Computed values

amorphous In-Ga-Zn oxide (In:Ga:Zn = 2:1:1), O atom (bonded to 1 In, 2 Ga and 1 Zn; 3.85 Å from the defect) at interstitial H (charge -1; as H on metal; nearest metals In at 1.8 Å, Ga at 1.9 Å, Ga at 2.7 Å, Ga at 3.2 Å and In at 3.2 Å) by HSE06 on r2SCAN geometries (remark: such values missed their lab check; a learned potential made the glass; the structure isn't a minimum in HSE06; usually not the lowest form at this charge; includes a lasting rearrangement of the glass) -> quadrupole coupling C_Q of ¹⁷O 3.72 MHz
Ga-Zn-O in the amorphous phase (Ga:Zn at. ratio 2:1), O atom (bonded to 2 Ga and 1 Zn; 3.26 Å from the defect) at an O vacancy (charge +2; the missing O was bonded to 2 Ga and 1 Zn; nearest metals Ga at 1.9 Å, Ga at 2.0 Å, Zn at 2.0 Å, Zn at 3.2 Å and Ga at 3.3 Å) by HSE06 on r2SCAN geometries (remark: such values missed their lab check; a learned potential made the glass; includes a lasting rearrangement of the glass) -> quadrupole coupling C_Q of ¹⁷O 4.94 MHz
In-Zn-O in the amorphous phase (In:Zn at. ratio 2:1), O atom (bonded to 2 In and 1 Zn at 1.98 to 2.15 Å), quenched structure 4, no defects by HSE06 on r2SCAN geometries (remark: such values missed their lab check; a learned potential made the glass) -> quadrupole coupling C_Q of ¹⁷O 4.13 MHz
amorphous Ga$_2$O$_3$ (a-Ga$_2$O$_3$), O atom (bonded to 3 Ga; 3.21 Å from the defect) at an O vacancy (charge +2; the missing O was bonded to 2 Ga; nearest metals Ga at 2.5 Å, Ga at 2.9 Å, Ga at 3.2 Å, Ga at 3.4 Å and Ga at 3.6 Å) by LAK on r2SCAN geometries (remark: such values missed their lab check; a learned potential made the glass; includes a lasting rearrangement of the glass) -> quadrupole coupling C_Q of ¹⁷O 3.84 MHz